compound; space group; functional; remark; formation energy referenced to the Pm-3m phases of MgLu and MgSc [meV/atom]
Mg3LuSc2; P-3m1; LAK; doubtful: it includes the strain energy of another functional's geometry; 6.650